[DD-r²SCANH] Pt3CdO6 in Cmmm: calculated widest gap near the Fermi level = 0.963 eV, calculated gap between filled and empty levels = 0.963 eV
[PET-MAD-S 1.6 (machine-learned potential)] Ti3S in Cmcm: volume = 15.1 Å³/atom
[PBEsol] SrPdAg in Imma: elastic Debye temperature = 238.4 K
[r²SCAN+rVV10] CoCuSn4 (11-20) surface in R-3m, 4.4 Å film: work function = 4.41 eV
[r²SCAN+D4] In2Se2S3 in C2/m (remark: doubtful: it includes the strain energy of another functional's geometry): formation energy = -0.41 eV/atom
[PBEsol+D3(BJ)] Mg2Zn8Se2Te3S5 in Pm: hole mass (harmonic mean over directions) = 0.320 m_e
[HSE06] TlTaSe3 (001) surface in Pnma, 7.4 Å film: ionization energy = 5.46 eV
[N12] TiAu2 in I4/mmm (remark: doubtful: the run may have ended in a false, metastable or unconverged electronic or spin state): spin polarisation near the Fermi level = 0.78 %, largest spin moment on one atom = 0.014 μB
[PET-OMAD-S (machine-learned potential)] Ba2ScPd4Sb3 in P-4m2: bulk modulus = 76 GPa
[LDA] BaAu3Si (11-20) surface in R3m, 16.9 Å film (remark: doubtful: the cells may differ in a second way, such as a distortion that only some of them made, so their differences needn't come from the stated change): density of states within about 0.2 eV of the Fermi level = 0.350 states/eV per atom
[r2SCAN] FeZn2 (010) surface in Cmcm, 13.9 Å film (remark: doubtful): surface energy = 1.47 J/m2
[PBEsol] MgPt2Zn2Ga2 in R-3m (remark: without LO-TO splitting): highest zone-center phonon frequency = 282 cm-1
[LDA] Cu2Sn in P4/nmm, Ga replacing Sn, 1 in 8 (remark: doubtful: it includes the strain energy of another functional's geometry): substitution energy = 0.03 eV
[mBEEF] Sr2RuNbO6 in Fm-3m: density of states within about 0.4 eV of the Fermi level = 0.289 states/eV per atom, spin polarisation near the Fermi level = -74.78 %, largest spin moment on one atom = 0.799 μB
[MS-B86bl] SnSi3 in Pmmn, (100) surface, 8.1 Å film, hydrogen-capped: electron affinity = 3.24 eV
[LDA] IGZO (InGaZnO4) in R3m, Na replacing In, 1 in 7: net spin moment of the cell = 2 μB, largest spin moment on one atom = 0.137 μB